DFT results

Compound, Space group, Functional, Remark, Volume [Å^3/atom]
Al6CuNi3, Amm2, HISS, -, 12.7
wolframite-type gallium tantalate, -, MACE-MPA-0 (machine-learned potential), -, 11.0
Co3Ir2, I4/mmm, r2SCAN, doubtful, 12.3
Pb3S4Sn3Te2, Cm, PET-OMAD-S (machine-learned potential), -, 27.0
BST50, R3m, r2SCAN, -, 12.5
Bi2GaHf3Zr3, P-62m, LDA, -, 21.3
Au5ScY4, P4/mmm, SevenNet-l3i5 (machine-learned potential), -, 22.8
C2O6RbSm, C2/c, PET-OMat-S (machine-learned potential), -, 14.7
Al3InPAsSb2, Amm2, OFR2, -, 26.3
shandite-type In2Rh3S2, -, AM05, -, 17.4
Ga3InPd18Ta2, I4/mmm, PBEsol, -, 14.8
AgAu3In4Nb4, Imm2, r2SCAN, -, 18.8
CuSeTeTi6, P-6, SevenNet-0 (machine-learned potential), -, 17.0
FN2Sr2, C2/c, PET-MAD-S 1.6 (machine-learned potential), -, 17.9
Ti4TaAl5, P4/mmm, PBEsol, -, 15.9
CuMo2Ni2Pt6W, Cmmm, HSE06, -, 14.0
AsC2GeZr4, P-6m2, PBEsol, -, 16.1
As2Cs2Ga2O, C2/m, HSE06, -, 27.0
CdHgSeTe, R3m, PBEsol, -, 31.4
Ca2AsH, P4/nmm, N12, -, 19.2
HfNbTa, I4mm, r2SCAN, -, 19.4
Nb3RuZr, R3m, r2SCAN, -, 17.6
Al3AsInSb3, P1, PET-OMat-S (machine-learned potential), -, 29.9
BaSrPt2Pb6, Amm2, PBEsol, -, 29.0